formula & case & method & remark & result \\
\hline
amorphous SiO2 surface with OH at an areal density of 4.1 nm⁻² & Si atom (in C2H7NSi; bonded to H and N, and to 2 O of the surface) of the adsorbed product of the step O-H* + O-SiH(NMe2)2* → (O)2SiH(NMe2)* + HNMe2 (earlier: SiH(NMe2)3 binds at O-H and loses NMe2 as HNMe2), adsorbed at an areal density of 0.69/nm² & HSE06 ΔSCF on r2SCAN+rVV10 geometries & not checked against measurements; one small patch, and a learned potential made the glass; the surface is metastable, as it has a lower form; the product may have lower forms & core-level Si 2p3/2 binding-energy shift (relative to Si bonded to H and 3 N in gaseous SiH(NMe2)3) 1.64 eV \\
bare RuAl(110) & Si atom (in SiH; bonded to H, and to 2 Ru of the surface) of reacted SiH3 (split into SiH (on Ru) and 2 × H (on Ru)), coverage 1.00 per nm² & RPBE ΔSCF on r2SCAN+rVV10 geometries & not checked against measurements; other products may be lower & core-level Si 2p3/2 binding-energy shift (relative to Si bonded to 4 H in gaseous SiH4, after adding the adsorbate-free surface's work function) -3.26 eV \\
bare C54-TiSi2(001) & Si atom (bonded to 2 N and 2 C) of intact adsorbed SiMe2(NMe2)2, coverage 0.64 per nm² & r2SCAN ΔSCF on r2SCAN+rVV10 geometries & not checked against measurements; the thin slab distorts; the surface is metastable, as it has a lower form; the hole is probably overscreened in this small cell & core-level Si 2p3/2 binding-energy shift (relative to Si bonded to 2 N and 2 C in gaseous SiMe2(NMe2)2, after adding the adsorbate-free surface's work function) 0.01 eV; final-state (screening) part of the Si 2p3/2 shift (relative to Si bonded to 2 N and 2 C in gaseous SiMe2(NMe2)2, after adding the adsorbate-free surface's work function) -1.57 eV \\
Si(100)-(2×1):F with F–Si–Si–F dimers & Si atom (in Cl2HSi; bonded to H and 2 Cl, and to F of the surface) of reacted SiHCl3 (split into Cl2FHSi (with F from the slab, with no bond to the surface) and Cl (on Si)), adsorbed at an areal density of 0.85/nm² & PBEsol ΔSCF on r2SCAN+rVV10 geometries & not checked against measurements; other products may be lower & core-level Si 2p3/2 binding-energy shift (relative to Si bonded to H and 3 Cl in gaseous SiHCl3) -0.60 eV \\
bare (-111) surface of monoclinic HfO2 & Si atom (in SiH3; bonded to 3 H, and to O of the surface) of reacted trisilylamine (split into SiH3 (on O) and H6NSi2 (on Hf)), adsorbed at an areal density of 0.76/nm² & HSE06 ΔSCF on r2SCAN+rVV10 geometries & not checked against measurements; other products may be lower & core-level Si 2p3/2 binding-energy shift (relative to Si bonded to 3 H and N in gaseous SiH3(NSi2H6)) -0.45 eV \\
Ir(111)-(2×2) with 0.25 ML of O in fcc sites & Si atom (in C4H12NSi; bonded to N and 2 C, and to O of the surface) of reacted SiMe3(NMe2) (split into C4H12NSi (on Ir and O) and CH3 (on O)), adsorbed at an areal density of 0.98/nm² & RPBE ΔSCF on r2SCAN+rVV10 geometries & not checked against measurements; other products may be lower & core-level Si 2p3/2 binding-energy shift (relative to Si bonded to N and 3 C in gaseous SiMe3(NMe2), after adding the adsorbate-free surface's work function) 1.34 eV \\
bare Ru(0001) & Si atom (in H3NSi3; bonded to H and N, and to 3 Ru of the surface) of reacted trisilylamine (split into H6NSi3 (on Ru) and 3 × H (on Ru)), coverage 0.99 per nm² & PBEsol ΔSCF on r2SCAN+rVV10 geometries & not checked against measurements; other products may be lower & core-level Si 2p3/2 binding-energy shift (relative to Si bonded to 3 H and N in gaseous SiH3(NSi2H6), after adding the adsorbate-free surface's work function) -1.89 eV \\
amorphous InGaZnO4 surface with OH at an areal density of 6.9 nm⁻² & Si atom (in C3H9Si; bonded to 3 C, and to O of the surface) of the adsorbed product of the step O-H* + SiMe3(NMe2) → O-SiMe3* + HNMe2, adsorbed at an areal density of 0.86/nm² & HSE06 ΔSCF on r2SCAN+rVV10 geometries & not checked against measurements; one small patch, and a learned potential made the glass; the surface is metastable, as it has a lower form; the product may have lower forms & core-level Si 2p3/2 binding-energy shift (relative to Si bonded to N and 3 C in gaseous SiMe3(NMe2)) -0.65 eV \\
pristine CoSi2(111) terminated by a complete Si–Co–Si triple layer & Si atom (in Cl5Si2; bonded to 3 Cl and Si) of reacted Si2Cl6 (split into Cl5Si2 (on Co) and Cl (on Co and Si)), adsorbed at an areal density of 0.91/nm² & r2SCAN ΔSCF on r2SCAN+rVV10 geometries & not checked against measurements; other products may be lower & core-level Si 2p3/2 binding-energy shift (relative to Si bonded to 3 Cl and Si in gaseous Si2Cl6, after adding the adsorbate-free surface's work function) -2.24 eV; initial-state part of the Si 2p3/2 shift (relative to Si bonded to 3 Cl and Si in gaseous Si2Cl6, after adding the adsorbate-free surface's work function) -0.44 eV; final-state (screening) part of the Si 2p3/2 shift (relative to Si bonded to 3 Cl and Si in gaseous Si2Cl6, after adding the adsorbate-free surface's work function) -1.80 eV \\
ZrO2(-111) (monoclinic, hydroxylated, bridging OH at 4.5 nm⁻²) & Si atom (bonded to N and 3 C) of intact adsorbed SiMe3(NMe2), adsorbed at an areal density of 0.75/nm² & r2SCAN ΔSCF on r2SCAN+rVV10 geometries & not checked against measurements; a bond of the surface opens & core-level Si 2p3/2 binding-energy shift (relative to Si bonded to N and 3 C in gaseous SiMe3(NMe2)) -0.23 eV; initial-state part of the Si 2p3/2 shift (relative to Si bonded to N and 3 C in gaseous SiMe3(NMe2)) 0.84 eV; final-state (screening) part of the Si 2p3/2 shift (relative to Si bonded to N and 3 C in gaseous SiMe3(NMe2)) -1.07 eV \\
non-crystalline Al2O3 carrying 7.2 fluorine atoms per nm² of surface & Si atom (bonded to H and 3 N) of intact adsorbed SiH(NMe2)3, adsorbed at an areal density of 0.90/nm² & r2SCAN ΔSCF on r2SCAN+rVV10 geometries & not checked against measurements; one small patch, and a learned potential made the glass; the surface is metastable, as it has a lower form & core-level Si 2p3/2 binding-energy shift (relative to Si bonded to H and 3 N in gaseous SiH(NMe2)3) 1.51 eV; initial-state part of the Si 2p3/2 shift (relative to Si bonded to H and 3 N in gaseous SiH(NMe2)3) 2.29 eV; final-state (screening) part of the Si 2p3/2 shift (relative to Si bonded to H and 3 N in gaseous SiH(NMe2)3) -0.78 eV \\
bare Cu(111) & Si atom (in Cl5Si2; bonded to 2 Cl and Si, and to 3 Cu of the surface) of reacted Si2Cl6 (split into Cl5Si2 (on Cu) and Cl (on Cu)), coverage 1.14 per nm² & r2SCAN ΔSCF on r2SCAN+rVV10 geometries & not checked against measurements; other products may be lower & core-level Si 2p3/2 binding-energy shift (relative to Si bonded to 3 Cl and Si in gaseous Si2Cl6, after adding the adsorbate-free surface's work function) -3.37 eV; initial-state part of the Si 2p3/2 shift (relative to Si bonded to 3 Cl and Si in gaseous Si2Cl6, after adding the adsorbate-free surface's work function) -0.75 eV; final-state (screening) part of the Si 2p3/2 shift (relative to Si bonded to 3 Cl and Si in gaseous Si2Cl6, after adding the adsorbate-free surface's work function) -2.62 eV \\
clean NiSi(010) surface (indexed in Pnma with b as the shortest axis) & Si atom (in ClSi; bonded to Cl, and to Ni and 2 Si of the surface) of reacted SiCl2 (split into ClSi (on Ni and Si) and Cl (on Si)), adsorbed at an areal density of 0.89/nm² & PBEsol ΔSCF on r2SCAN+rVV10 geometries & not checked against measurements; the thin slab distorts; the surface is metastable, as it has a lower form; other products may be lower & core-level Si 2p3/2 binding-energy shift (relative to Si bonded to 2 Cl in gaseous SiCl2, after adding the adsorbate-free surface's work function) -4.60 eV \\
(111) surface of TiN with a full NH overlayer where the next nitrogen layer would lie & Si atom (in C3H9Si; bonded to 3 C, and to N of the surface) of the adsorbed product of the step N-H* + SiMe3(NMe2) → N-SiMe3* + HNMe2, adsorbed at an areal density of 1.08/nm² & RPBE ΔSCF on r2SCAN+rVV10 geometries & not checked against measurements; an idealized termination; the product may have lower forms; the hole is probably overscreened in this small cell & core-level Si 2p3/2 binding-energy shift (relative to Si bonded to N and 3 C in gaseous SiMe3(NMe2), after adding the adsorbate-free surface's work function) -2.52 eV \\
uncovered (111) face of rhodium & Si atom (in ISi; bonded to I, and to 3 Rh of the surface) of reacted SiI4 (split into ISi (on Rh) and 3 × I (on Rh)), adsorbed at an areal density of 1.01/nm² & PBEsol ΔSCF on r2SCAN+rVV10 geometries & not checked against measurements; other products may be lower & core-level Si 2p3/2 binding-energy shift (relative to Si bonded to 4 I in gaseous SiI4, after adding the adsorbate-free surface's work function) -3.86 eV \\
uncovered (110) face of molybdenum & Si atom (bonded to 3 Cl and Si; one of 2 alike) of intact adsorbed Si2Cl6, adsorbed at an areal density of 0.89/nm² & RPBE ΔSCF on r2SCAN+rVV10 geometries & not checked against measurements; at best metastable, as a reacted form is lower & core-level Si 2p3/2 binding-energy shift (relative to Si bonded to 3 Cl and Si in gaseous Si2Cl6, after adding the adsorbate-free surface's work function) -2.16 eV \\